Calculated properties

formula	space group	method	remark	Sn2Sb2Se5–Sn2In2Se5 mixing energy (Cm endmembers as reference) [meV/atom]
InSn2SbSe5	Cm, No. 8	revPBE	doubtful: it includes the strain energy of another functional's geometry	2.701
InSn4Sb3Se10	Pm, No. 6	PBEsol	-	4.657